DFT results

At the r2SCAN level, Pt₂NiCuAl₆ (P3m1, No. 156) shows a ΔH_f of -0.77 eV/atom.